compound; space group; functional; result; experiment
Zn₂STe; P3m1; r²SCAN; hole conductivity effective mass (directional harmonic mean) 0.300 m0; -
zinc-blende indium(III) phosphide; F-43m; PBEsol; "hole conductivity effective mass (directional harmonic mean) 0.111 m0; Hill shear modulus 32.29 GPa; E_Hill 83.47 GPa; C11 94.86 GPa; C12 53.16 GPa"; hole mass = 0.64 m_e (weighted average), shear modulus = 34 GPa, Young's modulus = 86 GPa, C11 = 102.2 GPa (zinc-blende, single crystal, 298 K, average of three measurements, ultrasound velocity), C12 = 57.6 GPa (cubic ZnS structure)